{"formula": "4H-SiC with aluminum doping of 10^18.5 cm⁻³ for a growth temperature of 2100 °C and an anion share of 1", "xc": "VASP (PBEsol with hybrid band edges)", "base-10 logarithm of the hole concentration per cm³": 16.23, "base-10 logarithm of the compensating charge per cubic centimeter": 14.9, "dopant supersaturation [eV]": -1.35}
{"formula": "ZnTe, doped with 10^19.4 cm⁻³ Li, grown at 800 °C with anion share 1", "xc": "Our DFT code (r²SCAN)", "base-10 logarithm of the hole concentration per cm³": 19.45, "base-10 logarithm of the compensating charge per cubic centimeter": 15.54, "dopant supersaturation [eV]": -0.424}